Calculated properties

According to r2SCAN meta-GGA, RbPd5TlTe2 in P4/mmm has a ρ_calc of 8.72 g/cc, an energy relative to competing phases of -28 meV/atom, an E_coh of 3.61 eV/atom and a DOS at the Fermi level of 0.34 per eV per atom.